DFT results

r2SCAN meta-GGA gives NdCuO2 (R-3m) a formation energy of -2.45 eV/atom.

r2SCAN meta-GGA predicts that LaPdGe (P63/mmc, No. 194) has a calculated band gap of 0.00 eV.

DFT (PBE) predicts that CsPt2Ge2 (I4/mmm, No. 139) has a calculated band gap of 0.00 eV.

r2SCAN meta-GGA gives a (0 1 2) slab of PdPtAg (Imm2, No. 44) a surface energy of 1.42 J/m2.

DFT (PBE) gives a (1 1 2) slab of SrNi2Ge2 (I4/mmm, No. 139) (spin-restricted) a work function of 3.71 eV.

r²SCAN predicts that GeO2 grown in a hydrogen ambient (10^0 bar, 1150 °C, anion share 1) with Al at a doping level of 10^15 cm⁻³ and given a post-growth anneal at 1025 °C (remark: hydrogen from H2 or its compound with the anion, whichever gives it the lower chemical potential) has a log10 of the solubility per cm³ of 20.67.

r2SCAN meta-GGA predicts that TiNbIr6 (P4/mmm, No. 123) has a volume of 14.6 Å³/atom.

r2SCAN meta-GGA gives Mg2Rh3Ir3C (R3m) a density of 12.80 g/cm³, an energy above competing phases of 22 meV/atom, a cohesive energy of 5.67 eV/atom and a states at Fermi level of 0.54 per eV per atom.